First-principles data

According to r2SCAN meta-GGA, Mg2CoSn in P63/mmc has a calculated VBM–CBM gap of 0.0 eV.

At the WC level, SrNiGe2 in Cmmm shows a density of states within about 0.2 eV of the Fermi energy of 0.508 states/eV per atom.

According to DFT (PBEsol), the (101) surface of Ti3RuZn2 in P4/mmm (8.8 Å film) has a workfunction of 3.9 eV.

At the HSE06 hybrid DFT level, BaIrRhGa5 in C2/m shows a calculated VBM–CBM gap of 0.0 eV.

At the DFT (PBEsol) level, Au<sub>2</sub>CdSiSe<sub>4</sub> in #31 shows a cell volume per atom of 24 Å3/atom.

At the mTASK level, δ1-molybdenum mononitride shows a density of states within about 0.4 eV of the Fermi energy of 0.507 states/eV per atom.

At the HSE06 hybrid DFT level, the (001) surface of ZrSi2O6 in C2/c (7.6 Å film) shows an avg. NN distance r<sub>NN</sub> of 1.669 Å, a film thickness measured between the outermost atomic centers of 7.378 Å and a minimum distance between any two atoms of 1.604 Å.

At the DFT-LDA level, TiV<sub>5</sub> in #65 shows a density of states within about 0.2 eV of the Fermi energy of 1.756 states/eV per atom.